DFT results

When the gas-phase dissociative electron attachment e⁻ + GaMe(CF3) → Ga(CF3) + CH3⁻ is calculated with PBE0-D3(BJ)//ωB97X-D3(BJ) (remark: not checked against measurements), the reaction threshold energy from thermochemistry at 0 K is 1.45 eV.
We ran r²SCAN-D4//ωB97X-D3(BJ) on the gas-phase dissociative electron attachment e⁻ + SiH3(iPr) → SiH3⁻ + iPr (remark: not checked against measurements) and found that its reaction threshold energy from thermochemistry at 0 K is 1.78 eV.
When the gas-phase electron-impact dissociative ionization e + AuCl(PF3) → AuCl⁺ + PF3 + 2e is calculated with ωB97M-V//ωB97X-D3(BJ) (remark: not checked against measurements), the reaction threshold energy from thermochemistry at 0 K is 12.47 eV.
When the gas-phase dissociative electron attachment e⁻ + SiH3(NHMe) → SiH2(NHMe) + H⁻ is calculated with B2GP-PLYP-D3(BJ)//ωB97X-D3(BJ) (remark: not checked against measurements), the reaction threshold energy from thermochemistry at 0 K is 3.22 eV.